Calculated properties

Ni/Si-terminated NiSi(010) slab with Sc substituted for one of its top-layer Si atoms, axes b < a < c | rev-vdW-DF2 | signed vertical distance of Sc above the clean slab's top atoms 0.38 angstrom | Sc displacement from the ideal lattice site 0.60 angstrom | nearest Sc–Ni separation 2.51 angstrom | nearest Sc–Si separation 2.88 angstrom | net charge on scandium (Bader partitioning) 1.40 e | max. host atom displacement 0.15 angstrom